DFT results

Rb (Im-3m); optB88-vdW (remark: from a calculation that gave no moduli); elastic constant C11: 3.5 GPa; elastic constant C12: 3.1 GPa; elastic constant C13: 3.1 GPa; elastic constant C33: 3.5 GPa; elastic constant C44: 2.1 GPa; elastic constant C66: 2.1 GPa; vs observed: C11 = 2.96 GPa (cubic, single crystal, 170 K), C12 = 2.5 GPa (bcc, 298 K), C44 = 1.7 GPa (bcc, 298 K)